Crystal, System, Method, Remark, Result
"initially bare α-Al2O3(1-102), after replacing 0.8 O per nm² by S", surface area of 1.22 nm² per cell, r2SCAN+rVV10, -, Q_Bader (mean) of added S bound to 2 Al -1.55 e; mean S-Al bond length for added S bonded to 2 Al 2.257 Å
originally bare GaN(10-10) in which 4.1 N per nm² were replaced by 3 Br apiece, surface area of 0.99 nm² per cell, r2SCAN+rVV10, "a rebuilt layer, which a real surface needn't reach", Q_Bader (mean) of added Br bound to 1 Ga -0.48 e; mean Br-Ga bond length for added Br bonded to 1 Ga 2.293 Å
initially unpassivated rhodium (100) surface with bromine adsorbed to an areal density of 13.9 atoms/nm², surface area of 1.15 nm² per cell, r2SCAN+rVV10, "a rebuilt layer, which a real surface needn't reach; its electronic state is in doubt", Q_Bader (mean) of added Br bound to 2 Rh -0.33 e; mean Br-Rh bond length for added Br bonded to 2 Rh 2.513 Å
"initially bare α-quartz SiO2(0001), closed by siloxane bridges, after replacing 7.0 O per nm² by S", surface area of 1.44 nm² per cell, r2SCAN+rVV10, -, Q_Bader (mean) of added S bound to 2 Si -1.40 e; mean S-Si bond length for added S bonded to 2 Si 2.131 Å
"β-Si3N4(0001) with 6.0 OH and 6.0 NH per nm², after adsorbing 5.3 HCl per nm²", 1.50 nm² cell, r2SCAN+rVV10, "a rebuilt layer, which a real surface needn't reach; the starting surface has a lower form", mean Bader charge (added Cl held by hydrogen bonds alone) -0.72 e
initially unpassivated silver (111) surface with hydrogen adsorbed to an areal density of 3.5 atoms/nm², surface area of 0.86 nm² per cell, r2SCAN+rVV10, -, "average net charge from Bader analysis per added H atom in the fcc hollow position, coordinated by 3 Ag -0.23 e; average d(H–Ag) (added H at fcc site, bound to 3 Ag) 1.909 Å"
initially unpassivated tungsten (110) surface with nitrogen adsorbed to an areal density of 10.6 atoms/nm², surface area of 0.85 nm² per cell, r2SCAN+rVV10, "a rebuilt layer, which a real surface needn't reach", Q_Bader (mean) of added N bound to 4 W -1.46 e; mean N-W bond length for added N bonded to 4 W 2.084 Å
initially bare (110) surface of rutile SnO2 after exchanging 4.7 oxygen atoms per square nanometer for 2 bromine atoms apiece, surface area of 1.29 nm² per cell, r2SCAN+rVV10, sensitive to the slab's thickness, Q_Bader (mean) of added Br bound to 2 Sn -0.46 e; mean Br-Sn bond length for added Br bonded to 2 Sn 2.596 Å
initially unpassivated ruthenium (10-10) surface with bromine adsorbed to an areal density of 6.5 atoms/nm², surface area of 0.92 nm² per cell, r2SCAN+rVV10, r2SCAN+rVV10's magnetism here may be an artefact, Q_Bader (mean) of added Br bound to 3 Ru -0.36 e; mean Br-Ru bond length for added Br bonded to 3 Ru 2.644 Å
SrO-ended tetragonal SrTiO3(001) after HF adsorption at 2.5 per nm² on the bare surface, surface area of 1.21 nm² per cell, r2SCAN+rVV10, -, Q_Bader (mean) of added F bound to 2 Sr -0.85 e; mean F-Sr bond length for added F bonded to 2 Sr 2.433 Å
"TiO2(101) (anatase, initially bare) after HCl adsorption to a surface coverage of 7.8 per square nanometer", surface area of 1.16 nm² per cell, r2SCAN+rVV10, "a rebuilt layer, which a real surface needn't reach", Q_Bader (mean) of added Cl bound to 1 Ti -0.57 e; mean Cl-Ti bond length for added Cl bonded to 1 Ti 2.284 Å